Calculations on an O atom (in ClMoO2; bonded to Mo, and to Ga of the surface; one of 2 alike) of the adsorbed product of the step MoO2Cl2 → MoO2Cl* + Cl* on pristine GaAs(110) (coverage 0.74 per nm²) with HSE06 ΔSCF on r²SCAN+rVV10 geometries (remark: not checked against measurements; the product may have lower forms; less sure, as electrons probably drifted into a level that the hole pulls down) yield an O 1s XPS chemical shift referenced to the O atom bonded to Mo in the free MoO2Cl2 molecule of -2.31 eV.